First-principles data

| Formula | Symmetry | Method | Result |
|---|---|---|---|
| F<sub>16</sub>Sn<sub>7</sub> | No. 15 | r²SCAN+rVV10 | average volume of tin atoms by Bader partitioning 20.7 Å³; average volume of fluorine atoms by Bader partitioning 14.7 Å³ |
| Cu<sub>2</sub>F<sub>8</sub>Pa | No. 42 | r²SCAN+U | average volume of copper atoms by Bader partitioning 10.5 Å³; average volume of protactinium atoms by Bader partitioning 14.4 Å³; average volume of fluorine atoms by Bader partitioning 13.3 Å³ |
| Rb5AuH4 | C2/m | r²SCAN+rVV10 | average volume of rubidium atoms by Bader partitioning 31.5 Å³; average volume of gold atoms by Bader partitioning 47.2 Å³; average volume of hydrogen atoms by Bader partitioning 22.1 Å³ |
| Cd<sub>2</sub>Cs<sub>2</sub>PbS<sub>4</sub> | No. 12 | r²SCAN+rVV10 | average volume of cesium atoms by Bader partitioning 37.3 Å³; average volume of lead atoms by Bader partitioning 24.4 Å³; average volume of cadmium atoms by Bader partitioning 19.3 Å³; average volume of sulfur atoms by Bader partitioning 31.9 Å³ |
| La3Pd4Ga4 | Immm | DFT (r2SCAN) | average volume of lanthanum atoms by Bader partitioning 22.6 Å³; average volume of palladium atoms by Bader partitioning 23.0 Å³; average volume of gallium atoms by Bader partitioning 19.2 Å³ |
| CrSiO2 | P2/c | r²SCAN+U | average volume of chromium atoms by Bader partitioning 7.4 Å³; average volume of silicon atoms by Bader partitioning 13.6 Å³; average volume of oxygen atoms by Bader partitioning 10.8 Å³ |
| K2Li2SnTe4 | Fmm2 | r²SCAN+rVV10 | average volume of potassium atoms by Bader partitioning 22.3 Å³; average volume of lithium atoms by Bader partitioning 4.0 Å³; average volume of tin atoms by Bader partitioning 24.4 Å³; average volume of tellurium atoms by Bader partitioning 50.9 Å³ |
| InMg<sub>4</sub>Sn<sub>4</sub> | No. 87 | DFT (r2SCAN) | average volume of magnesium atoms by Bader partitioning 8.0 Å³; average volume of indium atoms by Bader partitioning 36.8 Å³; average volume of tin atoms by Bader partitioning 37.2 Å³ |